Simulation summary

We ran BEEF-vdW on ordered PbS₀.₅Se₀.₅(100) surface in Fmmm (t_film = 10.6 Å) and found that its ionisation energy is 4.61 eV.

We ran HSEsol on ordered Mg₀.₂Hg₀.₄Zn₀.₄Te(100) surface in I-4m2 (t_film = 6.7 Å) and found that its ionisation energy is 5.46 eV.

We ran HSE06 on BGa₃N₃P(11-20) surface in P3m1 (t_film = 4.8 Å) and found that its ionisation energy is 5.83 eV.

We ran HISS on a neutral vacant Cl site in a sheet of CaCl₂O₄ (calculated in a cell of 28 atoms) (remark: doubtful) and found that its ionisation energy is 5.94 eV.

We ran HISS on the (11-20) surface of CsIF6 in R-3 (16.2 Å film) and found that its ionisation energy is 8.95 eV.

When the (001) surface of Rb5ClI4 in Immm (12.7 Å film) is calculated with WC, the ionisation energy is 4.55 eV.

When ordered Si₀.₅Sn₀.₅(001) surface in Fmmm (hydrogen-terminated film, 11.0 Å thick) is calculated with HSE12s (remark: doubtful: this k-mesh is coarse for a metal), the ionisation energy is 4.39 eV.

When a neutral vacant I site (next to 1 Ge and 2 Sr) in a sheet of Ge₂I₆Sr (calculated in a cell of 27 atoms) is calculated with r²SCAN (remark: doubtful), the ionisation energy is 4.94 eV.